- AgFr3K2PSb (space group R3m, rhombohedral): HSE computed band gap Eg 1.3 eV